rock-salt ZrAs by DFT-r2SCAN => tensile strain at maximum stress 16 %, ideal strength in ⟨100⟩ tension 17.9 GPa
Li2Mo(PO4)2 (P-3) by r2SCAN+U (remark: the magnetic order is undecided) => largest site-resolved magnetic moment 1.20 Bohr magnetons, saturation magnetic polarisation Js 0.16 T, ferromagnetic stabilization energy relative to the lowest competing magnetic order 0.0 meV per magnetic atom
ordered ZnSnSb₀.₅P₁.₅ (C2, No. 5) by r2SCAN+rVV10 => modulus of rigidity 38 GPa, Young's modulus 97 GPa
FeAl₁₂ (Im3̄, No. 204) by DFT-r2SCAN => modulus of rigidity 69 GPa, Young's modulus 164 GPa